DFT results

crystal & symmetry & method & result \\
\hline
CuZnF4 & I-4 & r2SCAN shifted to the HSE06 gap & ordinary index n_o at 589 nm (E ⊥ c) 1.47; refractive index at 589 nm for light polarized along c 1.40 \\
Sr2NiTiO6 & Fm-3m & r2SCAN+U & shear modulus μ 118 GPa; elastic modulus (E) 292 GPa; transverse contraction ratio 0.24; calculated density 5.62 g/cm3; modulus of hydrostatic compression 185 GPa; universal elastic anisotropy (A_U) 0.02 \\
La2HfCo & #62 & DFT-r2SCAN & cobalt 3d occupation number per atom 7.9; E_F-referenced center of mass of the occupied Co 3d partial DOS -1.81 eV \\
Zr2RhAl3 & #194 & DFT-r2SCAN & μ_0M_s 0.24 T; spin polarization of the density of states at the Fermi level 3 % \\
BaNdZn3GaO7 & P63mc & DFT-r2SCAN & volume per atom 14.4 Å³ per atom \\
Sr2La6Cu3TiO16 & #65 & DFT-r2SCAN & a-axis hole effective mass 1.7 m0; hole effective mass along the b axis 20 m0 \\
Li4SmTb3Se8 & #166 & DFT-r2SCAN & VB1–VB2 splitting 0.06 eV \\
RbGdTe2 & #166 & r2SCAN+rVV10 & rubidium 4p occupation number per atom 6.0; Rb 4p-band center vs. VBM (occupied states) -11.08 eV; gadolinium 5d occupation number per atom 1.8; gadolinium 4f occupation number per atom 7.1; Gd 4f-band center vs. VBM (occupied states) -5.08 eV; tellurium 5s occupation number per atom 1.7 \\